Computed values

Compound & Case & Theory & Remark & Result \\
\hline
reaction [Ba(OH)(H$_{2}$O)$_{7}$]⁺(aq) ⇌ [Ba(OH)$_{2}$(H$_{2}$O)$_{6}$](aq) + H⁺(aq) & - & PBE0-D3(BJ)/SMD//B3LYP-D4 with no outer waters and a literature proton hydration energy & the same calculation in ωB97M-V/SMD missed its lab check; the method's mean absolute error on like measurements is 4.1 log units & pKa at 25 °C 17.0 \\
[Ga(C$_{3}$H$_{4}$N$_{2}$)$_{2}$(H$_{2}$O)$_{4}$]³⁺(aq) ⇌ [Ga(C$_{3}$H$_{4}$N$_{2}$)$_{2}$(OH)(H$_{2}$O)$_{3}$]²⁺(aq) + H⁺(aq) & ligand, in any protonation state: pyrazole & ωB97M-V/SMD//B3LYP-D4 with no outer waters and a literature proton hydration energy & this method missed its lab check; the method's mean absolute error on like measurements is 4.1 log units & pKa at 25 °C -3.6; standard Gibbs energy of reaction at 25 °C -20.3 kJ/mol \\
reaction [Pb(CH$_{2}$N$_{5}$)(H$_{2}$O)$_{4}$]⁺(aq) ⇌ [Pb(CH$_{2}$N$_{5}$)(OH)(H$_{2}$O)$_{3}$](aq) + H⁺(aq) & ligand, in any protonation state: 5-aminotetrazolate & LC-ωPBE-D3(BJ)/SMD//B3LYP-D4 with no outer waters and a literature proton hydration energy & the same calculation in ωB97M-V/SMD missed its lab check; the method's mean absolute error on like measurements is 4.1 log units & pKa at 25 °C 10.7 \\
[Pb(C$_{6}$H$_{5}$N$_{3}$)(H$_{2}$O)$_{4}$]²⁺(aq) + H$_{2}$O(aq) ⇌ [Pb(C$_{6}$H$_{4}$N$_{3}$)(H$_{2}$O)$_{5}$]⁺(aq) + H⁺(aq) & ligand, in any protonation state: benzotriazole & ωB97M-V/SMD//B3LYP-D4 with no outer waters and a literature proton hydration energy & this method missed its lab check; the method's mean absolute error on like measurements is 4.1 log units & pKa at 25 °C 4.5; standard Gibbs energy of reaction at 25 °C 25.4 kJ/mol \\
aqueous equilibrium [Ge(H3SiO4)2(OH)2] + 2 H2O ⇌ [Ge(H3SiO4)2(OH)3(H2O)]⁻ + H⁺ & ligand, in any protonation state: silicate & ωB97M-V/SMD//B3LYP-D4 with 12 explicit outer waters & this method missed its lab check; the method's mean absolute error on like measurements is 1.6 log units & pKa at 25 °C 6.1; standard Gibbs energy of reaction at 25 °C 34.7 kJ/mol \\
the aqueous equilibrium [Te(C4H3O6)(OH)4]⁻ ⇌ [Te(C4H2O6)(OH)4]²⁻ + H⁺ & ligand, in any protonation state: L-tartrate & r2SCAN-D4/SMD//B3LYP-D4 with 12 explicit outer waters & the same calculation in ωB97M-V/SMD missed its lab check; the method's mean absolute error on like measurements is 2.6 log units & pKa at 25 °C 0.0 \\
the aqueous equilibrium [Ru(C2H4NO2)(H2O)4]⁺ ⇌ [Ru(C2H4NO2)(OH)(H2O)3] + H⁺ & ligand, in any protonation state: glycinate & PBE0-D3(BJ)/SMD//B3LYP-D4 with 12 explicit outer waters & the same calculation in ωB97M-V/SMD missed its lab check; the method's mean absolute error on like measurements is 2.2 log units & pKa at 25 °C 7.6 \\
the aqueous equilibrium [Sn(H3SiO4)(OH)3(H2O)2] ⇌ [Sn(H3SiO4)(OH)4(H2O)]⁻ + H⁺ & ligand, in any protonation state: silicate & ωB97M-V/SMD//B3LYP-D4 with 12 explicit outer waters & this method missed its lab check; the method's mean absolute error on like measurements is 1.6 log units & pKa at 25 °C 4.9; standard Gibbs energy of reaction at 25 °C 27.9 kJ/mol \\
protolytic equilibrium [Ca(C$_{6}$H$_{6}$O$_{7}$)(H$_{2}$O)$_{5}$] ⇌ [Ca(C$_{6}$H$_{5}$O$_{7}$)(H$_{2}$O)$_{5}$]⁻ + H⁺ in aqueous medium & ligand, in any protonation state: citrate & ωB97M-V/SMD//B3LYP-D4 with 12 explicit outer waters & this method missed its lab check; the method's mean absolute error on like measurements is 1.6 log units & pKa at 25 °C 4.5; standard Gibbs energy of reaction at 25 °C 25.5 kJ/mol \\
reaction [Pt(C$_{2}$H$_{4}$NO$_{2}$)(H$_{2}$O)$_{2}$]⁺(aq) ⇌ [Pt(C$_{2}$H$_{4}$NO$_{2}$)(OH)(H$_{2}$O)](aq) + H⁺(aq) & ligand, in any protonation state: glycinate & r2SCAN-D4/SMD//B3LYP-D4 with no outer waters and a literature proton hydration energy & the same calculation in ωB97M-V/SMD missed its lab check; the method's mean absolute error on like measurements is 4.0 log units & pKa at 25 °C 2.6 \\
ionization equilibrium [La(SO$_{4}$)(H$_{2}$O)$_{8}$]⁺ ⇌ H⁺ + [La(SO$_{4}$)(OH)(H$_{2}$O)$_{6}$] + H$_{2}$O in aqueous media & ligand, in any protonation state: sulfate & LC-ωPBE-D3(BJ)/SMD//B3LYP-D4 with no outer waters and a literature proton hydration energy & the same calculation in ωB97M-V/SMD missed its lab check; the method's mean absolute error on like measurements is 4.1 log units & pKa at 25 °C 13.3 \\
solution-phase equilibrium [Cu(C$_{3}$H$_{4}$N$_{2}$)$_{2}$(H$_{2}$O)$_{4}$]²⁺ ⇌ [Cu(C$_{3}$H$_{4}$N$_{2}$)$_{2}$(OH)(H$_{2}$O)$_{2}$]⁺ + H⁺ + H$_{2}$O (solvent: water) & ligand, in any protonation state: pyrazole & r2SCAN-D4/SMD//B3LYP-D4 with no outer waters and a literature proton hydration energy & the same calculation in ωB97M-V/SMD missed its lab check; the method's mean absolute error on like measurements is 4.0 log units & pKa at 25 °C 4.3 \\
reaction [Cd(HSO$_{4}$)(H$_{2}$O)$_{5}$]⁺(aq) ⇌ [Cd(SO$_{4}$)(H$_{2}$O)$_{5}$](aq) + H⁺(aq) & ligand, in any protonation state: sulfate & LC-ωPBE-D3(BJ)/SMD//B3LYP-D4 with no outer waters and a literature proton hydration energy & the same calculation in ωB97M-V/SMD missed its lab check; the method's mean absolute error on like measurements is 4.1 log units & pKa at 25 °C -0.4 \\
reaction [Mn(C$_{5}$H$_{7}$O$_{2}$)(H$_{2}$O)$_{4}$]⁺(aq) ⇌ [Mn(C$_{5}$H$_{7}$O$_{2}$)(OH)(H$_{2}$O)$_{3}$](aq) + H⁺(aq) & ligand, in any protonation state: acetylacetonate & ωB97M-V/SMD//B3LYP-D4 with 12 explicit outer waters & this method missed its lab check; the method's mean absolute error on like measurements is 1.6 log units & pKa at 25 °C 9.8; standard Gibbs energy of reaction at 25 °C 55.9 kJ/mol \\
protolytic equilibrium [Y(C$_{6}$H$_{5}$O$_{7}$)(H$_{2}$O)$_{5}$] ⇌ [Y(C$_{6}$H$_{4}$O$_{7}$)(H$_{2}$O)$_{5}$]⁻ + H⁺ in aqueous medium & ligand, in any protonation state: citrate & ωB97M-V/SMD//B3LYP-D4 with no outer waters and a literature proton hydration energy & this method missed its lab check; the method's mean absolute error on like measurements is 4.1 log units & pKa at 25 °C 11.9; standard Gibbs energy of reaction at 25 °C 67.9 kJ/mol \\
the aqueous equilibrium [WO2(C2H4O2)2(OH)2] ⇌ [WO2(C2H3O2)2(OH)(H2O)]⁻ + H⁺ & ligand, in any protonation state: acetate & LC-ωPBE-D3(BJ)/SMD//B3LYP-D4 with no outer waters and a literature proton hydration energy & the same calculation in ωB97M-V/SMD missed its lab check; the method's mean absolute error on like measurements is 4.1 log units & pKa at 25 °C 2.1 \\
the aqueous equilibrium [Zr(C2O4)(H2O)6]²⁺ ⇌ [Zr(C2O4)(OH)(H2O)4]⁺ + H2O + H⁺ & ligand, in any protonation state: oxalate & ωB97M-V/SMD//B3LYP-D4 with 12 explicit outer waters plus a DLPNO-CCSD(T) correction found without them & the same calculation in ωB97M-V/SMD missed its lab check; the method's mean absolute error on like measurements is 1.9 log units & pKa at 25 °C -0.4 \\
[In(C$_{3}$H$_{4}$N$_{2}$)$_{2}$(H$_{2}$O)$_{4}$]³⁺(aq) ⇌ [In(C$_{3}$H$_{4}$N$_{2}$)$_{2}$(OH)(H$_{2}$O)$_{3}$]²⁺(aq) + H⁺(aq) & ligand, in any protonation state: pyrazole & r2SCAN-D4/SMD//B3LYP-D4 with no outer waters and a literature proton hydration energy & the same calculation in ωB97M-V/SMD missed its lab check; the method's mean absolute error on like measurements is 4.0 log units & pKa at 25 °C -0.2 \\
acid dissociation [Hf(C$_{2}$O$_{4}$)$_{2}$(H$_{2}$O)$_{4}$] ⇌ [Hf(C$_{2}$O$_{4}$)$_{2}$(OH)(H$_{2}$O)$_{2}$]⁻ + H$_{2}$O + H⁺ in aqueous solution & ligand, in any protonation state: oxalate & ωB97M-V/C-PCM//B3LYP-D4 with no outer waters and a literature proton hydration energy & the same calculation in ωB97M-V/SMD missed its lab check & pKa at 25 °C -7.1 \\
the aqueous equilibrium [CeF2(H2O)7]²⁺ ⇌ [CeF2(OH)(H2O)5]⁺ + H2O + H⁺ & - & PBE0-D3(BJ)/SMD//B3LYP-D4 with no outer waters and a literature proton hydration energy & the same calculation in ωB97M-V/SMD missed its lab check; the method's mean absolute error on like measurements is 4.1 log units & pKa at 25 °C -1.8 \\
aqueous conversion of Bi(C$_{2}$H$_{5}$O$_{7}$P$_{2}$)(H$_{2}$O)$_{4}$ and H$_{2}$O into the Bi(C$_{2}$H$_{5}$O$_{7}$P$_{2}$)(OH)(H$_{2}$O)$_{4}$⁻ anion and H⁺ & ligand, in any protonation state: 1-hydroxyethane-1,1-diphosphonate & r2SCAN-D4/SMD//B3LYP-D4 with no outer waters and a literature proton hydration energy & the same calculation in ωB97M-V/SMD missed its lab check; the method's mean absolute error on like measurements is 4.0 log units & pKa at 25 °C 4.9 \\
ionization equilibrium [Pb(C$_{2}$H$_{4}$NO$_{2}$)(H$_{2}$O)$_{3}$]⁺ ⇌ H⁺ + [Pb(C$_{2}$H$_{4}$NO$_{2}$)(OH)(H$_{2}$O)] + H$_{2}$O in aqueous media & ligand, in any protonation state: glycinate & ωB97M-V/SMD//B3LYP-D4 with 12 explicit outer waters & this method missed its lab check; the method's mean absolute error on like measurements is 1.6 log units & pKa at 25 °C 7.0; standard Gibbs energy of reaction at 25 °C 40.0 kJ/mol \\
[Pt(C$_{2}$H$_{8}$N$_{2}$)(H$_{2}$O)$_{2}$]2+ = [Pt(C$_{2}$H$_{8}$N$_{2}$)(OH)(H$_{2}$O)]+ + H+ (aqueous) & ligand, in any protonation state: ethylenediamine & ωB97M-V/SMD//B3LYP-D4 with no outer waters and a literature proton hydration energy & this method missed its lab check; the method's mean absolute error on like measurements is 4.1 log units & pKa at 25 °C 1.8; standard Gibbs energy of reaction at 25 °C 10.2 kJ/mol \\
reaction [Au(C$_{3}$H$_{4}$N$_{2}$)(H$_{2}$O)]⁺(aq) ⇌ [Au(C$_{3}$H$_{4}$N$_{2}$)(OH)](aq) + H⁺(aq) & ligand, in any protonation state: pyrazole & PBE0-D3(BJ)/SMD//B3LYP-D4 with no outer waters and a literature proton hydration energy & the same calculation in ωB97M-V/SMD missed its lab check; the method's mean absolute error on like measurements is 4.1 log units & pKa at 25 °C 4.2 \\
dissociation equilibrium [Hg(C$_{3}$H$_{4}$N$_{2}$)(H$_{2}$O)$_{5}$]²⁺ ⇄ H⁺ + [Hg(C$_{3}$H$_{4}$N$_{2}$)(OH)(H$_{2}$O)]⁺ + 3 H$_{2}$O in aqueous medium & ligand, in any protonation state: pyrazole & ωB97M-V/C-PCM//B3LYP-D4 with no outer waters and a literature proton hydration energy & the same calculation in ωB97M-V/SMD missed its lab check & pKa at 25 °C -3.1 \\
acid dissociation [Ru(C$_{3}$H$_{2}$O$_{4}$)$_{2}$(H$_{2}$O)$_{2}$]⁻ ⇌ [Ru(C$_{3}$H$_{2}$O$_{4}$)$_{2}$(OH)(H$_{2}$O)]²⁻ + H⁺ in aqueous solution & ligand, in any protonation state: malonate & LC-ωPBE-D3(BJ)/SMD//B3LYP-D4 with no outer waters and a literature proton hydration energy & the same calculation in ωB97M-V/SMD missed its lab check; the method's mean absolute error on like measurements is 4.1 log units & pKa at 25 °C 7.4 \\
protolytic equilibrium [Mn(C$_{2}$O$_{4}$)(H$_{2}$O)$_{4}$] ⇌ [Mn(C$_{2}$O$_{4}$)(OH)(H$_{2}$O)$_{3}$]⁻ + H⁺ in aqueous medium & ligand, in any protonation state: oxalate & PBE0-D3(BJ)/SMD//B3LYP-D4 with no outer waters and a literature proton hydration energy & the same calculation in ωB97M-V/SMD missed its lab check; the method's mean absolute error on like measurements is 4.1 log units & pKa at 25 °C 14.1 \\
acid dissociation [TeO(C$_{2}$H$_{4}$NO$_{2}$)(OH)$_{4}$]⁻ ⇌ [TeO$_{2}$(C$_{2}$H$_{4}$NO$_{2}$)(OH)$_{3}$]²⁻ + H⁺ in aqueous solution & ligand, in any protonation state: glycinate & r2SCAN-D4/SMD//B3LYP-D4 with no outer waters and a literature proton hydration energy & the same calculation in ωB97M-V/SMD missed its lab check; the method's mean absolute error on like measurements is 4.0 log units & pKa at 25 °C 13.2 \\
the aqueous equilibrium [Zr(C4H4O6)(H2O)6]²⁺ ⇌ [Zr(C4H4O6)(OH)(H2O)4]⁺ + H2O + H⁺ & ligand, in any protonation state: L-tartrate & r2SCAN-D4/SMD//B3LYP-D4 with 12 explicit outer waters & the same calculation in ωB97M-V/SMD missed its lab check; the method's mean absolute error on like measurements is 2.6 log units & pKa at 25 °C 3.3 \\
[Cr(C$_{5}$H$_{7}$O$_{2}$)(H$_{2}$O)$_{4}$]2+ = [Cr(C$_{5}$H$_{7}$O$_{2}$)(OH)(H$_{2}$O)$_{3}$]+ + H+ (aqueous) & ligand, in any protonation state: acetylacetonate & LC-ωPBE-D3(BJ)/SMD//B3LYP-D4 with no outer waters and a literature proton hydration energy & the same calculation in ωB97M-V/SMD missed its lab check; the method's mean absolute error on like measurements is 4.1 log units & pKa at 25 °C 2.0 \\
solution-phase equilibrium [Au(C$_{2}$H$_{5}$NO$_{2}$)(OH)(H$_{2}$O)$_{2}$]²⁺ ⇌ [Au(C$_{2}$H$_{4}$NO$_{2}$)(OH)(H$_{2}$O)]⁺ + H⁺ + H$_{2}$O (solvent: water) & ligand, in any protonation state: glycinate & LC-ωPBE-D3(BJ)/SMD//B3LYP-D4 with no outer waters and a literature proton hydration energy & the same calculation in ωB97M-V/SMD missed its lab check; the method's mean absolute error on like measurements is 4.1 log units & pKa at 25 °C -10.3 \\
protolytic equilibrium [As(C$_{2}$H$_{3}$O$_{2}$)(OH)$_{2}$] ⇌ [AsO(C$_{2}$H$_{3}$O$_{2}$)(OH)]⁻ + H⁺ in aqueous medium & ligand, in any protonation state: acetate & LC-ωPBE-D3(BJ)/SMD//B3LYP-D4 with no outer waters and a literature proton hydration energy & the same calculation in ωB97M-V/SMD missed its lab check; the method's mean absolute error on like measurements is 4.1 log units & pKa at 25 °C 12.6 \\